BaSrNI (P2/m, monoclinic); HSE06 hybrid DFT; theoretical band gap Eg 2.09 eV
Hg2MoO4·H2O (Pbcn, orthorhombic); r2SCAN meta-GGA; magnetization M 0.00 Bohr magnetons per atom
LuTaO4 (I41/a, tetragonal); r2SCAN+rVV10; theoretical minimum direct band gap 4.96 eV
K2In2Al3F13 (P-1, triclinic); G0W0 with the Bethe-Salpeter equation (from r2SCAN); lowest direct excitonic transition energy from G₀W₀ and the Bethe–Salpeter equation 3.42 eV; theoretical binding energy of the exciton associated with the optical gap 1.04 eV
TeSe (P3221, trigonal), gap: HSE06, wavelength: 589, thickness: 500; r2SCAN+D4 with independent particles and HSE06's gap, at long wavelengths; static refractive index in the independent-particle approximation 3.80; independent-particle birefringence Δn in the long-wavelength limit 0.645; vs experiment: TeSe (phase not stated): refractive index = 2.8 (film, at 550 nm)
cubic antiperovskite Sr3BiN; r2SCAN+rVV10; calculated density 5.74 g/cc; signed distance to the hull of all other phases (positive above) -173 meV atom⁻¹; E_coh per atom 3.75 eV/atom
Ca2PdPt2 (Immm, orthorhombic); DFT (PBEsol); electrical resistivity of a square nanowire 8 nm wide at 300 K 28.5 micro-ohm cm
NaGaOSe (P63/m); HSE06 hybrid DFT; theoretical minimum direct band gap 3.64 eV
GaTeCl (Pnnm, orthorhombic); HSE06 hybrid DFT; theoretical band gap Eg 3.03 eV
AcGe3 (P63/mmc, hexagonal); phonons alone in r2SCAN, at 300 K; electron mean free path λ at 300 K (r2SCAN) 4.3 nm
SrNi2Ge2 (I4/mmm); DFT (PBEsol); magnetization M 0.00 Bohr magnetons per atom
CsNbWO6 (Cc, monoclinic); r2SCAN meta-GGA; ΔHf -2.65 eV/atom